DFT results

Compound, Symmetry, System, experimental value, Functional, Remark, Result
Rb2Zr11NbTe8, Cmmm, "(001) surface, another cut", -, r²SCAN, -, surface formation energy 0.28 J m-2
Br|Si3|CH3 at −1.2% strain with 9×10¹² electrons per cm², -, -, -, "Our DFT code (LDA, rigid bands)", -, ΔEg (Stark) 23 meV; gate bias voltage 0.508 V; capacitance-equivalent SiO₂ thickness 1.49 nm
CeRhSb, P63/mmc, -, -, HSE06, -, calculated Eg 0.00 eV
CoIrBe₂, "Fm3̄m, no. 225", -, -, r²SCAN, -, mean atomic volume 9.9 Å3/atom
Ba2EuPt2, P-3m1, -, -, PBE, -, magnetization M 0.00 Bohr magnetons per atom
La2TeF4, R-3m, -, -, r²SCAN, -, mass density 6.31 g/cc; energy relative to the most stable decomposition products -12 meV atom⁻¹; cohesive energy 5.85 eV atom⁻¹
CsZr₂Ga₂Te₂, "I4/mmm, no. 139", -, -, r²SCAN+rVV10, -, magnetization M 0.00 Bohr magnetons per atom
calcium hafnium sulfide, "Pnma, no. 62", -, -, HSE06, -, calculated direct gap Eg^dir 2.32 eV
thallium(I) orthosilicate, "I4̄, no. 82", -, -, r²SCAN, -, mean atomic volume 22.2 Å3/atom
RhSbP, "P2₁/c, no. 14", -, -, r²SCAN, -, mass density 7.65 g/cc; energy relative to the most stable decomposition products -3 meV atom⁻¹; cohesive energy 4.40 eV atom⁻¹
type-B NiSi₂ on silicon with platinum first at the interface and a substrate doping of 3 × 10²⁰ cm⁻³, -, -, -, PBEsol, -, W_sep 2.26 J m-2; EF depth into the slab bands 0.00 eV
ordered Na₁.₅Li₀.₅CO₃, "C2/m, no. 12", -, -, r²SCAN, -, magnetization M 0.00 Bohr magnetons per atom
Cd-doped GaSe (10^17.5 cm⁻³) grown at 600 °C with an anion share of 1, -, -, -, VASP (PBEsol), -, log10 of the hole concentration in cm⁻³ 17.40; acceptor binding energy 0.0635 eV; supersaturation (μ − μ_sat) 0.0348 eV
LuRh3B, Pm-3m, -, -, PBE, -, magnetization M 0.00 Bohr magnetons per atom
Be-doped BP (10^19.1 cm⁻³) grown at 1100 °C with an anion share of 0.7, -, -, -, our DFT code (r²SCAN), -, log10 of the hole concentration in cm⁻³ 19.04; log10 of the compensating charge concentration in cm⁻³ 13.03; supersaturation (μ − μ_sat) 0.132 eV
Br/Si₄/H slab under 2.5% compressive strain at an electron density of 2.2×10¹³ cm⁻², -, -, -, "VASP (PBE, rigid bands)", -, ΔEg (Stark) 29 meV; gate bias voltage 1.73 V; capacitance-equivalent SiO₂ thickness 1.47 nm
Be₃ZnPo₂Te₂, "Pm, no. 6", -, -, r²SCAN+rVV10, -, enthalpy of formation -0.29 eV atom⁻¹
"GaAs with 35% AlAs, doped with 10^18.4 cm⁻³ Zn, grown at 800 °C with anion share 0.6 and 10^−1 bar of hydrogen, annealed at 400 °C", -, -, -, HSE (33% exact exchange) defect energies in mass action, "in holes, at the solubility limit", common logarithm of the doping limit per cubic centimetre 19.67
Cl–Si(NH)–O–Si–CN dimers at +2% strain, -, -, -, r²SCAN ΔSCF with a full core hole, -, N 1s XPS peak shift -0.84 eV; Si 2p binding energy shift of the right atom 1.50 eV
Ag epilayer grown at 0.05 monolayers/s on a +2%-strained Ag(100) substrate held at 260 K, -, -, -, PBE barriers and bonds in kinetic Monte Carlo, -, log10 island density (cm^-2) 12.81; bare area fraction of the seed at θ = 1 ML 6.02 %
defect complex of a threefold-coordinated vacancy with adjacent niobium and magnesium impurities in HfO₂ at Δμ(O) = −2 eV, -, -, -, "VASP (PBEsol, Makov-Payne)", -, effective U 0.453 eV; binding energy 1.64 eV
H/Si₆/H slab under 1.7% compressive strain at a sheet electron density of 1.5×10¹³ cm⁻², -, -, -, "Our DFT code (LDA, rigid bands)", -, ΔEg (Stark) -72 meV
gamma′-trinickel aluminide, -, -, formation enthalpy -150.8 kJ/mol (α'), PBE, -, enthalpy of formation -0.43 eV atom⁻¹
SrCu₄Sn₂ (100) surface, "I4/mcm, no. 140", -, -, PBE, -, surface formation energy 0.77 J m-2
Ca₆AlSbO₂ (102) surface, "P4/mmm, no. 123", -, -, r²SCAN, -, surface formation energy 0.90 J m-2
CdBr (103) surface, "I4/mmm, no. 139", -, -, r²SCAN+rVV10, perhaps lowered by a distortion, surface formation energy 0.25 J m-2
BaPtP (210) surface, "P2₁3, no. 198", -, -, r²SCAN+rVV10, -, vacuum work function 2.87 eV
Zn on Al in LAU-type silica with 0 Ge, -, -, -, r²SCAN-D4, -, E_bind(CO) 72.6 kJ mol⁻¹; E_bind(CO₂) 67.6 kJ mol⁻¹; mass density 2.01 g/cc; diameter of the largest sphere that can pass through the pores 3.0 Å
AuThTe, "P4/nmm, no. 129", -, -, r²SCAN+rVV10, -, mass density 11.30 g/cc; energy relative to the most stable decomposition products 63 meV atom⁻¹; cohesive energy 5.30 eV atom⁻¹; electronic DOS g(EF) 0.86 per eV per atom
PbAl(OH)₂F₃, "P1̄, no. 2", -, -, r²SCAN+rVV10, -, magnetization M 0.00 Bohr magnetons per atom
ScNi₃, "Pmmn, no. 59", -, -, r²SCAN, -, mass density 7.18 g/cc; energy relative to the most stable decomposition products 76 meV atom⁻¹; cohesive energy 4.82 eV atom⁻¹; electronic DOS g(EF) 0.67 per eV per atom
CuCdI₃, "P3m1, no. 156", -, -, optB86b-vdW, -, mass density 5.79 g/cc